Simulation summary

Within HSE06+SOC, electrons in Ba6Nb2O11 in P1 is found to have a 600 K Seebeck coefficient when doped to 1e+18 carriers per cubic centimeter of -708 uV/K, a 600 K Seebeck coefficient when doped to 1e+19 carriers per cubic centimeter of -510 uV/K, a 600 K Seebeck coefficient when doped to 1e+20 carriers per cubic centimeter of -312 uV/K and a 600 K Seebeck coefficient when doped to 1e+21 carriers per cubic centimeter of -122 uV/K.